First-principles data

amorphous In-Ga-Zn oxide (In:Ga:Zn = 3:2:1), O atom (bonded to 3 In and 1 Ga; 3.56 Å from the defect) at interstitial H (charge +1; as a hydroxyl; nearest metals Ga at 2.5 Å, In at 2.6 Å, In at 2.7 Å, In at 2.8 Å and In at 2.8 Å); DFT (r2SCAN) (remark: such values missed their lab check; a learned potential made the glass); ¹⁷O quadrupole coupling constant (C_Q) 3.05 MHz; quadrupole asymmetry parameter η 0.76
adsorbate-free Au(111) surface, ordered monolayer of the phosphonic acid C2H7O3P (R-PO(OH)2 → RPO3H* + ½ H2, R = ethyl), 3.43 molecules per nm², 1 per cell; rev-vdW-DF2 (remark: this kind of calculation missed its lab check; without the herringbone reconstruction); monolayer thickness d between the uppermost atoms of the uncoated substrate and of the molecules, neglecting H 4.5 Å
monoclinic (P21/c) Hf0.5Zr0.5O2 with Sn on 6.25% of the cation sites, clamped to the polar phase's (111) plane at +2% biaxial strain, in its own lowest orientation, one quasi-random Hf15Zr15Sn2O64 cell; r2SCAN+rVV10; effective coordination number (ECN) of Sn 6.6; average length of bonds to Sn 2.115 Å; effective coordination number (ECN) of Hf 6.7; average length of bonds to Hf 2.127 Å; effective coordination number (ECN) of Zr 6.7; average length of bonds to Zr 2.139 Å
outward diffusion of O at the Co/Si-terminated CoSi2(110) surface, the most weakly bound atom of an adsorbed layer of 4.9 O atoms/nm² (4 per cell), with the others left on the surface, from its most stable site 2.15 to 4.3 Å deep to that up to 2.15 Å deep; BEEF-vdW on rescaled rev-vdW-DF2 geometries (remark: not checked against measurements; not the effective barrier, as the route passes a lower minimum that would trap the atom); transition-state energy relative to the initial state, excluding zero-point energy 0.53 eV
XeF2/In0.5Ga0.5As(110) adsorption system with a bare substrate, coverage 0.69 per nm², reacted: split into Xe (unbound), F (on Ga) and F (on As), 2 Xe-F bonds opened; rev-vdW-DF2//r2SCAN+rVV10 (remark: the same calculation in r2SCAN+rVV10 missed its lab check; the alloy is an ordered stand-in; other products may be lower); reactive adsorption energy from the gas (negative if exothermic) -4.60 eV
GaSb (gallium(III) antimonide) (space group F-43m, #216), substitutional Si on the Ga site at the Sb-core 90° Shockley partial, Burgers vector 1/6⟨112⟩, line along ⟨110⟩, glide plane (111), core structure: glide set, with the double-period reconstruction, one defect per 17.3 Å of line; DFT (r2SCAN) (remark: this method missed its lab check in Si; the core shifts or is rebuilt, so it depends on the defects' spacing; includes the potential of a charged line, which depends on the cell); E_b to the dislocation (E_b > 0 attractive), E_F at midgap, q_core = -1, q_bulk = +1 0.43 eV; dislocation binding energy of the defect with charge +1, positive if attractive 0.04 eV
bare Ga2O3(010) in its β phase, ordered monolayer of the phosphonic acid C8H19O3P (R-PO(OH)2 → RPO3H* + H*, R = octyl, H* on a surface anion), 1.46 molecules per nm², 1 per cell; rev-vdW-DF2 (remark: this kind of calculation missed its lab check; protons moved, so the layer isn't quite the equation's product); monolayer thickness d between the uppermost atoms of the uncoated substrate and of the molecules, neglecting H 3.9 Å
glassy ZnSnO3, reaction Zn-O + NH3 → Zn-NH2 + H-O of one molecule with one Zn-O bond, at one 1.92 Å bond picked for a low transition state, with the attacked Zn bonded to 4 O, and the leaving O to 2 Zn and 1 Sn at angles of 123° and 125° to the bond; r2SCAN+rVV10 (remark: a learned potential made the glass; other bonds change too); zero-point correction ΔE_ZPE for the intact molecule adjacent to the bond before reaction (vs. isolated molecule and pristine glass) 0.17 eV
alpha-quartz silicon dioxide (space group P3_221, #154), vacancy-C pair (V_O–C_Si), net spin 1 μB at charge +1 and 0 μB at charge 0, in a metastable form at charge +1; DD-r2SCAN (remark: one charge is never the lowest (negative U); one vibration describes it poorly; such barriers missed their lab check, and real ones can be far lower); hole capture barrier from Marcus theory (initial charge state 0) 0.17 eV
Ge(110) with a monolayer of H (one on each outermost Ge atom), etch step (*Ge)(*GeH)Ge(OH)2 + H2O(g) + NH3(g) → (*Ge)Ge(OH)3 + *GeH2 + NH3(g) (H2O breaking the Ge-Ge chain bond, with NH3 as the proton's relay; once the site has reacted with 1 H2O), 1.36 nm² cell; HSE06-D3(BJ)//r2SCAN+rVV10 (remark: r2SCAN+rVV10 missed its lab check on barriers); activation energy from the adsorbed state 1.80 eV; E_TS (relative to separated reactants) 0.87 eV; reverse barrier height measured from the adsorbed product state 0.51 eV
Ni(CO) adsorbed on Al/Ni-terminated NiAl(110) precovered with 4.3 Al(CH3) per nm², 0.94 nm² cell; rev-vdW-DF2; closest Ni(ads)–Al(surf) contact 2.42 Å; nearest-neighbour distance from adsorbate Ni to surface Ni 2.69 Å; internal Ni-C bond length of the adsorbate 1.75 Å; internal C-O bond length of the adsorbate 1.16 Å
amorphous oxide with a metal composition of In:Ga:Zn = 3:1:1, In atom (bonded to 5 O; 3.00 Å from the defect) at interstitial H (charge -1; as H on metal; nearest metals In at 1.8 Å, In at 2.3 Å, In at 2.7 Å, In at 3.0 Å and Ga at 3.2 Å); DFT (r2SCAN) (remark: such values missed their lab check, which had only other elements; a learned potential made the glass; usually not the lowest form at this charge); ¹¹⁵In NQCC (C_Q) 106 MHz; quadrupole asymmetry parameter η 0.82
amorphous oxide with a metal composition of In:Ga:Zn = 4:1:1, In atom (bonded to 6 O at 2.15 to 2.25 Å), defect-free, quenched sample 7; LAK on r2SCAN geometries (remark: such values missed their lab check, which had only other elements; a learned potential made the glass); ¹¹⁵In NQCC (C_Q) 165 MHz
the second intermediate in the aqueous oxidation of the Ga-Sb bond of Ga(OH)2(H2O)-SbH2 (a cluster model of GaSb) by Br2, 3 further explicit waters, etchant at 1 mol/L, multistep oxidation; at this point: with the bond whole and no new group other than water on the metal after the oxidant has split; ωB97M-V/SMD//B3LYP-D4; Wiberg bond index (WBI) for the Ga-Sb bond to the departing group 0.62; IAO atomic charge at the Ga centre 1.20 e; leaving-antimony IAO charge 0.79 e
one Ta atom adsorbed on 4% biaxially tensile-strained free-standing pristine monolayer 1H-MoS2, at its deepest site; r2SCAN+rVV10; net spin magnetization 1 μ_B
As dangling bond (backed by one As, one Ga and one In) with added SH near the interface of Al2O3 on As-terminated In0.5Ga0.5As(001), 0.9 Å into the In0.5Ga0.5As from interface 1, the upper As-terminated (001) face of In0.5Ga0.5As against Al2O3; hybrid DFT (HSE06) (remark: one site in one model; the passivant doesn't stay bonded at the defect; the defect moves or rebonds away from this site); total spin moment in charge state -1 1 μ_B; largest atomic Hirshfeld spin population, on As, charge state -1 0.54 μ_B